Compound	Case	Functional	Remark	Result
reaction C2H2* → 2 CH* on Si-terminated tetragonal MoSi2(112) precovered with 7.3 Si per nm²	slab cell with a surface area of 1.24 nm²	rev-vdW-DF2	this method missed its lab check on clean surfaces' barriers; the surface itself rearranges; the layer rearranges into a lower form than its reference; the barrier may be too high, as the path starts above the reactants' lowest state; counts from the reactant's rearranged layer; the top may be too high, as its layer is in a higher form than the reactant's; the search may have missed a lower arrangement of the layer	reaction barrier measured from the adsorbed reactant 1.91 eV
reaction cyclo[CH<sub>2</sub>CH<sub>2</sub>CH<sub>2</sub>CHCH]* → cyclo[CH<sub>2</sub>CH<sub>2</sub>CHCHCH]* + H* on Al-terminated Al<sub>3</sub>Ti(110)	-	RPBE//rev-vdW-DF2	the reactant is unbound in this method, so this means little	reaction barrier measured from the adsorbed reactant 1.33 eV
fragmentation of Rh(111)-bound BH<sub>2</sub>OC(CF<sub>3</sub>)(CHC(CF<sub>3</sub>)(O)) into BH<sub>2</sub> and hexafluoroacetylacetonate (hfac) adsorbates	hfac: hexafluoroacetylacetonate	RPBE//rev-vdW-DF2	a bond is so stretched that an adsorbate may be little more than its pieces; the barrier may be far too high, as the path may not begin at the reactant's lowest pose	reaction barrier measured from the adsorbed reactant 0.78 eV
surface reaction CHOH(ads) → HCO(ads) + H(ads) on ScSi(010) with mixed Sc/Si termination (c < a < b)	-	r2SCAN+rVV10//rev-vdW-DF2	the same calculation in rev-vdW-DF2 missed its lab check; the program warned about an electronic state	reaction barrier measured from the adsorbed reactant 0.67 eV
the reaction cyclo[CH(SiCl2)CHCHCHCH]* → (Cp)* + SiCl2* on Si-terminated C54-TiSi2(111)	-	r2SCAN+rVV10//rev-vdW-DF2	the same calculation in rev-vdW-DF2 missed its lab check	reaction barrier measured from the adsorbed reactant 0.42 eV
HF* → F* + H* on Mo(111)	-	rev-vdW-DF2	this method missed its lab check	reaction barrier measured from the adsorbed reactant 0.09 eV; transition-state energy referenced to the vapour-phase reactant -0.44 eV
the reaction Ru(EtCp)(dmpd)* → Ru(cyclo[C(CHCH3)CHCHCHCH])(dmpd)* + H* on Ru(0001) precovered with 1.3 dmpd per nm²	1.59 nm² cell, dmpd: 2,4-dimethylpentadienyl	RPBE//rev-vdW-DF2	the reactant is unbound in this method, so this means little	reaction barrier measured from the adsorbed reactant 1.11 eV
formation of Al(N(CH<sub>3</sub>)<sub>2</sub>)2* and acac* from (acac)Al(N(CH<sub>3</sub>)<sub>2</sub>)2* on RhAl(110) terminated by both Al and Rh atoms	acac: acetylacetonate	r2SCAN+rVV10//rev-vdW-DF2	the same calculation in rev-vdW-DF2 missed its lab check; the saddle has no imaginary mode on a rigid slab; the barrier may be too low, as DFT didn't follow the whole path; a much lower path may exist	reaction barrier measured from the adsorbed reactant 1.44 eV; transition-state energy referenced to the vapour-phase reactant -1.25 eV
the reaction BH2N(C(CH3)(NCH(CH3)2))(CH(CH3)2)* → iPr-amd* + BH2* on Cu(111)	iPr-amd: N,N'-diisopropylacetamidinate	optB88-vdW//rev-vdW-DF2	the same calculation in rev-vdW-DF2 missed its lab check	reaction barrier measured from the adsorbed reactant 1.18 eV; transition-state energy referenced to the vapour-phase reactant 0.04 eV
scission of surface-bound CNC(CH₂)NC into surface-bound CH₂CNC and CN on the Co/Si termination of CoSi(100)	-	r2SCAN+rVV10//rev-vdW-DF2	the same calculation in rev-vdW-DF2 missed its lab check; the slab's lower magnetic state isn't used	reaction barrier measured from the adsorbed reactant 1.11 eV
reaction Ir(acac)(CO)2* → Ir(acac)(CO)* + CO* on Ir(111) precovered with 5.0 O per nm²	1.61 nm² cell, acac: acetylacetonate	r2SCAN+rVV10//rev-vdW-DF2	the same calculation in rev-vdW-DF2 missed its lab check on clean surfaces' barriers	reaction barrier measured from the adsorbed reactant 0.59 eV; transition-state energy referenced to the vapour-phase reactant -2.53 eV; coverage-induced shift of the transition-state energy from its clean-surface value, both relative to the gas phase 0.69 eV
reaction Al(CH2CHCH2)(N(CH3)2)2* → Al(N(CH3)2)2* + CH2CHCH2* on Al/Co-terminated CoAl(110)	-	rev-vdW-DF2	this method missed its lab check; the program warned about an electronic state	reaction barrier measured from the adsorbed reactant 0.50 eV